{"formula": "WTe3Se8", "sg": "R-3m", "case": "at p = 3 GPa", "xc": "rVV10", "remark": "without LO-TO splitting", "highest-frequency Γ mode without LO–TO splitting [cm^-1]": 204}
{"formula": "Ti2NiAu", "sg": "P4mm", "case": "+2.4% biaxial strain in the (100) plane", "xc": "MACE-MPA-0 (machine-learned potential)", "energy relative to the unstrained structure [meV per atom]": 8.596, "⟨σ_∥⟩ (tension positive) [GPa]": 3.673}
{"formula": "Hg4CdMg2S7", "sg": "R3m", "case": "biaxial ε_∥ = +1%, (0001) plane", "xc": "hybrid DFT (HSE06)", "lowest zone-center optical phonon frequency (negative if imaginary) [cm^-1]": 18.98}
{"formula": "SnZnAg2S3Se", "sg": "Cm", "xc": "PET-OMAD-S+D3(BJ) (machine-learned potential)", "cell volume per atom [Å³ per atom]": 22}